First-principles data

Within DFT-PBE, AuGa (space group Pnma) (remark: doubtful: it includes the strain energy of another functional's geometry) is found to have a formation energy of -0.17 eV per atom.